PBEsol run on Ti2HfCN2 (space group I4/mmm) finished: resistivity times mean free path, ρλ (in the basal plane) = 8.639 10⁻¹⁶ Ω m², resistivity times mean free path, ρλ (along c) = 8.057 10⁻¹⁶ Ω m², Poisson's ratio (Hill average) = 0.212, longitudinal speed of sound in a polycrystal = 8.004 km/s, transverse speed of sound in a polycrystal = 4.836 km/s, elastic Debye temperature = 730.3 K
PW91 run on AlB2-type magnesium diboride (space group No. 191) finished: resistivity times mean free path, ρλ (in the basal plane) = 8.501 10⁻¹⁶ Ω m², resistivity times mean free path, ρλ (along c) = 10.62 10⁻¹⁶ Ω m²
LDA run on hcp cadmium metal (space group No. 194) finished: resistivity times mean free path, ρλ (in the basal plane) = 11.87 10⁻¹⁶ Ω m², resistivity times mean free path, ρλ (along c) = 12.32 10⁻¹⁶ Ω m²
PBE run on delta′-niobium mononitride finished: resistivity times mean free path, ρλ (in the basal plane) = 25.60 10⁻¹⁶ Ω m², resistivity times mean free path, ρλ (along c) = 17.13 10⁻¹⁶ Ω m²
PBE run on tetragonal LaC2 (space group I4/mmm), at 8 GPa finished: resistivity times mean free path, ρλ (in the basal plane) = 13.77 10⁻¹⁶ Ω m², resistivity times mean free path, ρλ (along c) = 9.294 10⁻¹⁶ Ω m²
PBEsol run on hexagonal CuAl (space group No. 187) finished: resistivity times mean free path, ρλ (in the basal plane) = 12.68 10⁻¹⁶ Ω m², resistivity times mean free path, ρλ (along c) = 12.44 10⁻¹⁶ Ω m²
PBE+rVV10L run on tetragonal MnFe (space group No. 123) (remark: doubtful) finished: resistivity times mean free path, ρλ (in the basal plane) = 4.263 10⁻¹⁶ Ω m², resistivity times mean free path, ρλ (along c) = 4.507 10⁻¹⁶ Ω m²
PBEsol run on hcp Pb (space group P63/mmc) finished: resistivity times mean free path, ρλ (in the basal plane) = 8.816 10⁻¹⁶ Ω m², resistivity times mean free path, ρλ (along c) = 7.679 10⁻¹⁶ Ω m², Poisson's ratio (Hill average) = 0.389, longitudinal speed of sound in a polycrystal = 2.315 km/s, transverse speed of sound in a polycrystal = 0.985 km/s, elastic Debye temperature = 106.8 K [lab value: Pb (Fm-3m): Poisson's ratio = 0.446 (polycrystal, 291 K, cast), longitudinal speed of sound = 2160 m/s (rolled), transverse speed of sound = 700 m/s, or 0.7 km/s (rolled), Debye temperature = 105 K (low-temperature value)]
PBEsol run on tetragonal Pd2GeSi (space group No. 123) finished: resistivity times mean free path, ρλ (in the basal plane) = 9.293 10⁻¹⁶ Ω m², resistivity times mean free path, ρλ (along c) = 6.765 10⁻¹⁶ Ω m²
PBEsol run on trigonal ditantalum boride (space group No. 164), at the lattice parameters of Ta2C finished: resistivity times mean free path, ρλ (in the basal plane) = 7.739 10⁻¹⁶ Ω m², resistivity times mean free path, ρλ (along c) = 12.63 10⁻¹⁶ Ω m²
PBEsol run on TiVCN (space group R3m) finished: resistivity times mean free path, ρλ (in the basal plane) = 8.103 10⁻¹⁶ Ω m², resistivity times mean free path, ρλ (along c) = 13.81 10⁻¹⁶ Ω m²
PBEsol run on tetragonal NiCu2Zn (space group No. 123) finished: resistivity times mean free path, ρλ (in the basal plane) = 9.527 10⁻¹⁶ Ω m², resistivity times mean free path, ρλ (along c) = 18.57 10⁻¹⁶ Ω m²
PBE run on MoSi2-type Ti2Pd (space group I4/mmm) finished: resistivity times mean free path, ρλ (in the basal plane) = 10.51 10⁻¹⁶ Ω m², resistivity times mean free path, ρλ (along c) = 13.71 10⁻¹⁶ Ω m²
PBEsol run on rhombohedral TiW3 (space group No. 166) finished: resistivity times mean free path, ρλ (in the basal plane) = 7.497 10⁻¹⁶ Ω m², resistivity times mean free path, ρλ (along c) = 5.835 10⁻¹⁶ Ω m²
PBEsol run on NiAs-type SnCu finished: resistivity times mean free path, ρλ (in the basal plane) = 8.404 10⁻¹⁶ Ω m², resistivity times mean free path, ρλ (along c) = 9.985 10⁻¹⁶ Ω m²
PBE run on O3-sodium titanium disulfide (space group No. 166) finished: resistivity times mean free path, ρλ (in the basal plane) = 20.34 10⁻¹⁶ Ω m², resistivity times mean free path, ρλ (along c) = 165.3 10⁻¹⁶ Ω m²
PBE run on tetragonal titanium(II) sulfide (space group No. 129), at the lattice parameters of ZrS finished: resistivity times mean free path, ρλ (in the basal plane) = 5.994 10⁻¹⁶ Ω m², resistivity times mean free path, ρλ (along c) = 88.27 10⁻¹⁶ Ω m²
PBEsol run on hexagonal TaMo2CN2 (space group No. 187) finished: resistivity times mean free path, ρλ (in the basal plane) = 13.05 10⁻¹⁶ Ω m², resistivity times mean free path, ρλ (along c) = 13.12 10⁻¹⁶ Ω m², Poisson's ratio (Hill average) = 0.230, longitudinal speed of sound in a polycrystal = 7.917 km/s, transverse speed of sound in a polycrystal = 4.691 km/s, elastic Debye temperature = 712.4 K
PBEsol run on trigonal RhCu2 (space group No. 164) finished: resistivity times mean free path, ρλ (in the basal plane) = 6.777 10⁻¹⁶ Ω m², resistivity times mean free path, ρλ (along c) = 7.905 10⁻¹⁶ Ω m²
PBEsol run on AlB2-type scandium diboride (space group No. 191) finished: resistivity times mean free path, ρλ (in the basal plane) = 9.063 10⁻¹⁶ Ω m², resistivity times mean free path, ρλ (along c) = 10.88 10⁻¹⁶ Ω m²
PBEsol run on NiAs-type PdBi, at the lattice parameters of PdTe finished: resistivity times mean free path, ρλ (in the basal plane) = 9.204 10⁻¹⁶ Ω m², resistivity times mean free path, ρλ (along c) = 10.84 10⁻¹⁶ Ω m²
PBE run on tetragonal TiCd (space group No. 129) finished: resistivity times mean free path, ρλ (in the basal plane) = 13.31 10⁻¹⁶ Ω m², resistivity times mean free path, ρλ (along c) = 20.46 10⁻¹⁶ Ω m²
PBEsol run on hexagonal YGa2 (space group No. 191) finished: resistivity times mean free path, ρλ (in the basal plane) = 13.19 10⁻¹⁶ Ω m², resistivity times mean free path, ρλ (along c) = 17.23 10⁻¹⁶ Ω m², Poisson's ratio (Hill average) = 0.209, longitudinal speed of sound in a polycrystal = 5.047 km/s, transverse speed of sound in a polycrystal = 3.061 km/s, elastic Debye temperature = 369.8 K
PBEsol run on tetragonal TiMoCu2 (space group No. 99) finished: resistivity times mean free path, ρλ (in the basal plane) = 9.523 10⁻¹⁶ Ω m², resistivity times mean free path, ρλ (along c) = 17.35 10⁻¹⁶ Ω m²
PBEsol run on NbSnC2 (space group R3m) finished: resistivity times mean free path, ρλ (in the basal plane) = 22.99 10⁻¹⁶ Ω m², resistivity times mean free path, ρλ (along c) = 12.54 10⁻¹⁶ Ω m²
PBE run on rhombohedral TiNbAl2 (space group No. 166) finished: resistivity times mean free path, ρλ (in the basal plane) = 10.29 10⁻¹⁶ Ω m², resistivity times mean free path, ρλ (along c) = 11.18 10⁻¹⁶ Ω m²
optB88-vdW run on rhombohedral tantalum(IV) sulfide (space group No. 166) finished: resistivity times mean free path, ρλ (in the basal plane) = 9.709 10⁻¹⁶ Ω m², resistivity times mean free path, ρλ (along c) = 131.1 10⁻¹⁶ Ω m²
PBE run on hexagonal tantalum diboride (space group No. 191), at the lattice parameters of VB2 finished: resistivity times mean free path, ρλ (in the basal plane) = 6.144 10⁻¹⁶ Ω m², resistivity times mean free path, ρλ (along c) = 5.144 10⁻¹⁶ Ω m²
WC run on tetragonal indium (space group No. 139), under 4 GPa (remark: doubtful: it relaxed to a cell whose proportions differ from the given one's by over 8%) finished: resistivity times mean free path, ρλ (in the basal plane) = 6.861 10⁻¹⁶ Ω m², resistivity times mean free path, ρλ (along c) = 6.295 10⁻¹⁶ Ω m²
PBEsol run on tetragonal Zr2Ag (space group No. 139) finished: resistivity times mean free path, ρλ (in the basal plane) = 15.05 10⁻¹⁶ Ω m², resistivity times mean free path, ρλ (along c) = 12.62 10⁻¹⁶ Ω m²
PBE run on tetragonal TaNi2 (space group No. 139), under 3 GPa finished: resistivity times mean free path, ρλ (in the basal plane) = 12.40 10⁻¹⁶ Ω m², resistivity times mean free path, ρλ (along c) = 15.28 10⁻¹⁶ Ω m²
PBE+D3(BJ) run on trigonal PdSeTe (space group No. 156) finished: resistivity times mean free path, ρλ (in the basal plane) = 11.85 10⁻¹⁶ Ω m², resistivity times mean free path, ρλ (along c) = 15.79 10⁻¹⁶ Ω m²